First-principles data

At the DFT (r2SCAN) level, Sr₂Rh₃PtGe₄ in P-4m2, tetragonal shows a calculated Eg (with SOC) of 0.00 eV. According to hybrid DFT (HSE06), LiOsO₄ in P2/c, monoclinic has a calculated Eg (with SOC) of 0.00 eV. At the DFT (r2SCAN) level, YbCr₂Si₂ in I4/mmm, tetragonal shows a calculated Eg (with SOC) of 0.00 eV. According to hybrid DFT (HSE06), Bi₂Po₃ in R-3m, rhombohedral has a calculated Eg (with SOC) of 0.00 eV. According to hybrid DFT (HSE06), GeTaS₂ in P6₃/mmc, hexagonal has a calculated Eg (with SOC) of 0.00 eV. According to hybrid DFT (HSE06), PtAsS in Pca2₁, orthorhombic has a calculated Eg (with SOC) of 0.00 eV. According to DFT (r2SCAN), Pd8Sn2Sb in C2/m has a calculated Eg (with SOC) of 0.00 eV. At the DFT (r2SCAN) level, LaAu₄Cd₂ in I4/mmm, tetragonal shows a calculated Eg (with SOC) of 0.00 eV. At the hybrid DFT (HSE06) level, InF in P4/nmm, tetragonal shows a calculated Eg (with SOC) of 0.00 eV. At the DFT (r2SCAN) level, SmCuSn in P6₃mc, hexagonal (remark: 4f levels left out) shows a calculated Eg (with SOC) of 0.00 eV. At the hybrid DFT (HSE06) level, Sr₃InO in C2/c, monoclinic shows a calculated Eg (with SOC) of 0.00 eV. At the DFT (r2SCAN) level, PtGaGe in F-43m, cubic shows a calculated Eg (with SOC) of 0.00 eV.